According to RPBE//rev-vdW-DF2, the dissociation of adsorbed CHCHNH2 into adsorbed CHCHNH and H on the Al/Ni-terminated NiAl(110) surface (remark: not checked against measurements) has a reaction energy (each species adsorbed separately) of -0.35 eV.
According to r²SCAN+rVV10//rev-vdW-DF2, the dissociation of adsorbed SiH(CH3)2 into adsorbed Si(CH3)2 and H on W(110) (remark: not checked against measurements) has a reaction energy (each species adsorbed separately) of -0.25 eV.
At the rev-vdW-DF2 level, the reaction Al(CH3)2* + ScBr3* → Al(CH3)2Br* + ScBr2* on the Al/Sc-terminated Al3Sc(111) surface (remark: this method puts whole depositions too far uphill) shows a reaction energy (each species adsorbed separately) of 0.91 eV.
According to ωB97M-V//r²SCAN+rVV10, the reaction N-H* + N-Si(SiCl3)Cl2* → (N)2Si(SiCl3)Cl* + HCl (later ligand exchange; following N-H* + Si2Cl6 → N-Si(SiCl3)Cl2* + HCl; the grafted Si is bonded to one NH of the surface; SiCl3 = trichlorosilyl) on β-Si3N4(0001) with 6.0 NH2 and 6.0 NH per nm² (1.50 nm² cell) (remark: not checked against measurements; may be largely strain; other bonds change too) has a reaction energy (to the separated products) of 1.78 eV, a reaction energy (to the adsorbed products, before desorption) of 0.76 eV and a desorption energy of the gaseous product of 1.01 eV.
At the r²SCAN+rVV10//rev-vdW-DF2 level, Cl transfer from adsorbed Al(CH3CH(CH2)CH3)2Cl to the Al-terminated Al3Ti(110) surface to leave adsorbed Al(CH3CH(CH2)CH3)2 (remark: this method puts whole depositions too far uphill) shows a reaction energy (each species adsorbed separately) of 0.15 eV.
At the optB88-vdW//rev-vdW-DF2 level, the reaction BHI* → BI* + H* on Mo(110) (remark: not checked against measurements) shows a reaction energy (each species adsorbed separately) of -0.06 eV.
At the optB88-vdW//rev-vdW-DF2 level, the reaction Mo(NH3)Br2* → Mo(NH3)Br* + Br* on Mo/N-terminated β-Mo2N(001) (remark: this method puts whole depositions too far uphill) shows a reaction energy (each species adsorbed separately) of 0.18 eV.
According to rev-vdW-DF2, the reaction SiH2Cl* → SiH2* + Cl* on Ni-terminated δ-Ni2Si(100) (axes b < a < c) (remark: not checked against measurements) has a reaction energy (each species adsorbed separately) of 0.19 eV.
According to rev-vdW-DF2, surface decomposition of C2H6* to C2H5* + H* on the Si termination of tetragonal-phase MoSi2(112) (remark: not checked against measurements) has a reaction energy (each species adsorbed separately) of -0.78 eV.
At the rev-vdW-DF2//r²SCAN+rVV10 level, the reaction O-H* + Hf(NMe2)4 → O-Hf(NMe2)3* + HNMe2 (Hf(NMe2)4 = tetrakis(dimethylamido)hafnium) at a full inhibitor layer of hexanethiol (bound by HexSH + OH* → C6H13S* + H2O; 4.2 per nm²), less one molecule per cell, on amorphous HfO2 with 6.7 OH per nm² (1.19 nm² cell) (remark: not checked against measurements; one patch of a glass that a learned potential made; the separated products may be too high) shows a reaction energy (from the separated reactants to the separated products) of 0.22 eV.
At the rev-vdW-DF2 level, the reaction Ir(cyclo[C(CH2)CHCHCHCH])(cod)* → Ir(cod)* + cyclo[C(CH2)CHCHCHCH]* on Ir(211) (cod: 1,5-cyclooctadiene) (remark: this method puts whole depositions too far uphill) shows a reaction energy (each species adsorbed separately) of -1.09 eV.
According to RPBE//rev-vdW-DF2, the reaction Ta(CH2)* → Ta* + CH2* on Si-terminated TaSi2(10-12) (remark: this method puts whole depositions too far uphill; the surface itself rearranges) has a reaction energy (each species adsorbed separately) of 0.53 eV.